amorphous oxide with a metal composition of In:Ga:Zn = 2:2:1, 14 Zn atoms, defect-free, quenched sample 7 by HSE06 on r2SCAN geometries (remark: such values missed their lab check; a learned potential made the glass) → mean size of the quadrupole coupling C_Q of ⁶⁷Zn (over all) 21.1 MHz, mean size of the quadrupole coupling C_Q of ⁶⁷Zn (over the 11 bonded to 4 O) 19.0 MHz
amorphous oxide with a metal composition of In:Ga:Zn = 1:3:2, Ga atom (bonded to 5 O; 3.74 Å from the defect) at an O vacancy (charge +2; the missing O was bonded to 2 In, 1 Ga and 1 Zn; nearest metals In at 2.1 Å, Ga at 2.2 Å, Zn at 2.5 Å, Zn at 3.6 Å and In at 3.6 Å) by r²SCAN (remark: such values missed their lab check; a learned potential made the glass; the sign means little, as η is near 1) → quadrupole coupling C_Q of ⁷¹Ga -16.1 MHz, field-gradient asymmetry η 0.97
Ce-doped m-HfO2 (P21/c), 12.5 cat% Ce, clamped to the polar phase's (111) plane at 0% biaxial strain, in its own lowest orientation, one quasi-random Hf28Ce4O64 cell by HSE06 on r2SCAN+rVV10 geometries (remark: not checked against measurements; the monoclinic phase is strongly distorted) → calculated band gap (counting any defect levels) 3.99 eV
AlH(N(CH3)3)* → Al(N(CH3)3)* + H* on Pt(111) by harmonic transition-state theory on r2SCAN+rVV10//rev-vdW-DF2 (remark: the same calculation in rev-vdW-DF2 missed its lab check on barriers; a pose with a barely broken bond is lower; the saddle is mainly another motion than the bond's breaking) → log10 of the forward rate constant in s⁻¹ (200 °C) 12.6, log10 of the forward rate constant in s⁻¹ (300 °C) 12.6, log10 of the forward rate constant in s⁻¹ (400 °C) 12.6
elementary step MoCl5* → MoCl4* + Cl* on C2H5-covered Mo(110) with 3.6 preadsorbed C2H5 per nm², 1.12 nm² cell by r2SCAN+rVV10//rev-vdW-DF2 (remark: the same calculation in rev-vdW-DF2 missed its lab check on clean surfaces' barriers; the clean surface's value is doubtful; only an estimate, as no saddle converged; further bonds break past the saddle) → energy of the transition state less that on the clean surface, both relative to the gas 0.79 eV
an N dangling bond (backed by two Si) with added H near the interface of Si2N2O on Si(001), 0.4 Å into the amorphous Si2N2O from interface 1 by HSE06 (remark: one site in one model; a lower structure may be missing; not checked against measurements) → binding energy (positive if bound) relative to a free H atom (charge +1 before and after) 1.91 eV, binding energy (positive if bound) relative to a free H atom (Fermi level at the VBM of Si) 2.44 eV, binding energy (positive if bound) relative to a free H atom (Fermi level at mid-gap of Si) 3.01 eV
transition state in the aqueous cleavage of the Ge-Si bond of GeH2(SiH3)-SiH3 (a cluster model of SiGe) by HF2⁻ with NH4⁺, 3 further explicit waters, etchant at 1 mol/L, its parts already together, direct path with no adduct; at this point: Ge-F forms, Ge-Si breaks and H transfer by ωB97M-V/SMD//B3LYP-D4 → Ge-Si Wiberg bond order (bond to the leaving group) 0.19, intrinsic atomic orbital charge on the central Ge 0.61 e, intrinsic atomic orbital charge on the leaving Si -0.03 e, Ge-F Wiberg bond order (forming bond) 0.48
amorphous-phase InGaZnO4, O atom (bonded to 3 In; 3.03 Å from the defect) at an O vacancy holding one H (charge +1; as H on metal; the missing O was bonded to 2 Ga and 1 Zn; nearest metals Ga at 1.8 Å, Zn at 2.0 Å, Ga at 2.8 Å, In at 2.9 Å and In at 3.4 Å) by r²SCAN (remark: not checked against measurements; a learned potential made the glass; includes a lasting rearrangement of the glass; without the cell's charged background, about 0.2 eV higher per unit of positive charge; with the core hole its sign may differ) → initial-state O 1s binding-energy shift (relative to its element's mean in the defect-free film) -0.19 eV, initial-state O 1s binding-energy shift (relative to the same atom without the defect) -0.09 eV
gas-phase ligand-exchange reaction PtCl2(CO)2 + AlH(CH3)2 → PtHCl(CO)2 + Al(CH3)2Cl by ωB97X-D3(BJ) → reaction entropy at 298 K and 1 bar 13.8 J/(mol K), zero-point contribution to the reaction enthalpy 5.3 kJ/mol
SiO2 on Si(001) under 1.5% biaxial compression, Si dangling bond (backed by three Si, a model of the Pb1 centre) near the interface, 1.0 Å into the Si from interface 1 by TASK (remark: one site in one model; the same calculation in HSE06 failed its lab check) → transition level above valence band of Si (0/-1) 0.75 eV
4H-SiC (P63mc), Cl on C's site next to interstitial H, 4H polytype, charge -1, spin 1/2, on the hexagonal site of C, about C1 symmetry, nucleus: H with 1 Si at 1.49 Å, part of the defect, 5.26 Å from the atom with the most spin by DD-PBE0 on HSE06 geometries → isotropic ¹H hyperfine coupling a -0.22 MHz, axial ¹H hyperfine coupling b (A∥ = a + 2b) 0.26 MHz, net spin on the atom (in its Voronoi cell) 0.000 electrons
reaction H2* + I* → HI* + H* on Al-terminated γ-TiAl(110) by r2SCAN+rVV10//rev-vdW-DF2 (remark: the same calculation in rev-vdW-DF2 missed its lab check; probably too high; only an estimate, as no saddle converged; the slab's lower magnetic state isn't used) → activation barrier from the separately adsorbed reactants 1.63 eV
6-layer stack of InSe in AbbA BccB AbbA BccB AbbA BccB stacking, sites lettered from the bottom, anions in capitals by HSE06 on r2SCAN+rVV10 geometries (remark: not checked against measurements) → calculated band gap 1.38 eV
oxygen vacancy in amorphous In–Zn–O (In:Zn = 1:1), 162-atom sample no. 7, Fermi level at the conduction band minimum, against ½O2 by HSE06 (relaxed in HSE06) (remark: a learned potential made the glass; not checked against measurements) → formation energy at the most stable site (charge +2) 1.38 eV, formation energy at the most stable site (charge 0) 2.30 eV
gaseous RuF4⁻, anion of: ruthenium tetrafluoride by ωB97M-V//ωB97X-D3(BJ) → ground-state spin multiplicity 4
Si(111) with one H bonded to every outermost Si atom, etch step (*Si)GeH3 + HCl(g) → *SiH + GeH3Cl(g) (HCl breaking the last Ge-Si back bond), 1.15 nm² cell by HSE06-D3(BJ)//r2SCAN+rVV10 (remark: r2SCAN+rVV10 missed its lab check on barriers) → activation barrier (from the adsorbed state) 1.67 eV, transition-state energy (relative to the separated reactants) 1.49 eV, reverse barrier (from the adsorbed products) 1.76 eV, overall barrier (largest rise from any state to a later one, desorption included) 1.67 eV
α-cristobalite SiO2 (101) with silanol number α_OH = 4.9 nm⁻² (single silanols), C atom (bonded to 2 H, O and C; one of 4 alike) of intact adsorbed Hf(OEt)4, coverage 0.61 per nm² by PBEsol ΔSCF on r2SCAN+rVV10 geometries (remark: its lab check passed, but had no case like this; at best metastable, as a reacted form is lower) → core-level C 1s binding energy (from the vacuum level of the adsorbate-free surface, calibrated to one measured line) 291.39 eV
fluorinated wurtzite ZnO(10-10), with 11.9 F per nm², ligand transfer F* + AlCl(CH3)2 → Cl* + AlF(CH3)2, which hands Cl to a top Zn atom (originally bonded to 4 F and 1 O), 1.34 nm² cell by HSE06-D3(BJ)//r2SCAN+rVV10 (remark: not checked against measurements; the surface is metastable, as it has a lower form) → adsorption energy before reaction (negative if bound) -1.95 eV, reaction energy (from the separated reactants to the separated products) -0.84 eV, reaction energy (from the separated reactants to the adsorbed products, before desorption) -2.49 eV, desorption energy of the gaseous product 1.65 eV
ZrN (#225), randomly placed Al atoms on Zr sites, 12.0 per 100 lattice sites, or 24% of the Zr sites by r2SCAN on PBEsol geometries → density of states at the Fermi level 0.24 states/(eV atom)
IrAl (Pm-3m), free-standing 0.8 nm diameter [110] nanowire, 16 atoms per repeat, as Al8Ir8 by r²SCAN (remark: this method missed its lab check on elements' work functions) → work function 4.50 eV
the gas-phase reaction InH(NMe2)2 → In(NMe2)2 + H by CCSD(T)//PBE0-D3(BJ) (remark: not checked against measurements; the program warned about an electronic state) → bond dissociation enthalpy at 298 K 293.7 kJ/mol
reaction B2(OH)4(g) → 2 B(OH)2(g), parent molecule: tetrahydroxydiboron by CCSD(T)//ωB97X-D3(BJ) (remark: not checked against measurements) → bond dissociation energy at 0 K 4.39 eV
bare Cu(111), Cl atom (bonded to Zr, and to Cu of the surface; one of 4 alike) of intact adsorbed ZrCl4, coverage 1.14 per nm² by PBEsol ΔSCF on r2SCAN+rVV10 geometries (remark: not checked against measurements) → core-level Cl 2p3/2 binding-energy shift (relative to Cl bonded to Zr in gaseous ZrCl4, after adding the adsorbate-free surface's work function) -2.63 eV
wz-Al0.75Sc0.25N with a cation-site Ga concentration of 25%, stress-free, one quasi-random Al24Sc12Ga12N48 cell, lowest unconstrained path found for polarization reversal in 48 formula units by PBEsol (remark: not checked against measurements) → switching barrier 78.8 meV per formula unit
gas-phase reaction Ag(OMe) → AgH + HCHO by transition-state theory on PBE0-D3(BJ) (remark: not checked against measurements) → log10 of the high-pressure rate constant in s⁻¹ (200 °C) 0.9, log10 of the high-pressure rate constant in s⁻¹ (300 °C) 3.1, log10 of the high-pressure rate constant in s⁻¹ (400 °C) 4.6
gas-phase reaction Ru(EtCp)(dmpd) + Si(OH)(NH2)3 → Ru(OSi(NH2)3)(EtCp) + Hdmpd, second reactant: a molecular model of a silanol on nitride; surface modeled: silicon nitride; Hdmpd: 2,4-dimethyl-1,3-pentadiene, dmpd: 2,4-dimethylpentadienyl by PW6B95-D3(BJ)//ωB97X-D3(BJ) (remark: not checked against measurements; the saddle lies below the separated products; part of the path wasn't followed, so the barrier may be higher) → activation enthalpy at 298 K (from separated reactants, singlet path) 75.4 kJ/mol
an O vacancy near the interface of amorphous ZrO2 on amorphous Al2O3, 0.3 Å into the amorphous Al2O3 from interface 2, at a site bonded to 1 Al + 2 Zr by HSE06 (remark: one site in one model) → net spin moment (charge state 0) 0.00 μB, shortest distance across the vacancy, Al-Zr (charge state 0) 3.09 Å
scission of chemisorbed CH2NH into adsorbed CHNH and adsorbed H on CsCl-type RuSi(110) with Ru/Si termination by r2SCAN+rVV10//rev-vdW-DF2 (remark: the same calculation in rev-vdW-DF2 missed its lab check) → activation barrier from the adsorbed reactant 0.67 eV, energy of the transition state relative to the gas-phase reactant -0.72 eV
amorphous indium-gallium oxide (1:2 In:Ga), O atom (neighbours Ga at 1.83 Å (which has 4 O), In at 2.09 Å (5 O), In at 2.23 Å (6 O); 2.51 Å from the defect) at an O vacancy holding two H (charge +1; as H2; the missing O was bonded to 4 Ga; nearest metals Ga at 1.9 Å, Ga at 2.2 Å, Ga at 2.3 Å, Ga at 2.3 Å and Ga at 3.3 Å) by r²SCAN (remark: not checked against measurements; a learned potential made the glass; this form is never the stable one in HSE06) → isotropic ¹⁷O hyperfine coupling -58.5 MHz, principal ¹⁷O hyperfine value (smallest in size) -49.8 MHz, principal ¹⁷O hyperfine value (middle in size) -50.1 MHz, principal ¹⁷O hyperfine value (largest in size) -75.7 MHz
Tl-substituted InGaZnO4 (R3m, 11.1% of the Ga sublattice, 1.4×10²¹ cm⁻³), crystal with Ga and Zn in separate layers, periodic array of neutral dopants, at the undoped r2SCAN lattice, no spin-orbit coupling by TASK on r2SCAN geometries (remark: not checked against measurements) → band velocity relative to the undoped band's (corrected for the array's band folding, conduction band, at the level that one electron per dopant would reach) 0.86, spectral weight kept by the unfolded band (conduction band, at the level that one electron per dopant would reach) 54 %, share of the band on Tl (conduction band, at the level that one electron per dopant would reach) 30 %, share of the band on the replaced atom before doping (conduction band, at the level that one electron per dopant would reach) 2.1 %
oxygen vacancy near the a-Al2O3/a-InGa3Zn2O8 interface, 0.3 Å into the amorphous InGa3Zn2O8 from interface 1, total charge +1, reaction: H in the O vacancy → the vacancy + H on a nearby anion by HISS (remark: one path at one site in one model; not checked against measurements) → forward barrier 1.98 eV, reverse barrier 2.10 eV, reaction energy (final less initial state) -0.12 eV
m-HfO2, Cr_Hf, charge 0, spin 1, about C1 symmetry by PBEsol on HSE06 geometries → net spin on all the Cr atoms 1.95 electrons, net spin on all the Hf atoms 0.03 electrons, net spin on all the O atoms 0.01 electrons